r²SCAN+D4 run on ZnInGaSe3Te in P1, neutral Se interstitial, 35-atom cell, from the pure elements (remark: doubtful: it includes the strain energy of another functional's geometry) finished: energy of formation = 1.21 eV